Computed values

AlAmO5Ta (No. 15)
functional: r2SCAN meta-GGA
electrons per atom (filled shells, Al 3p): 0.6
band centre from the valence band top (filled shells, Al 3p): -7.08 eV
electrons per atom (filled shells, Am 6d): 0.9
band centre from the valence band top (filled shells, Am 6d): -6.27 eV
electrons per atom (filled shells, Am 5f): 6.8
band centre from the valence band top (filled shells, Am 5f): -0.19 eV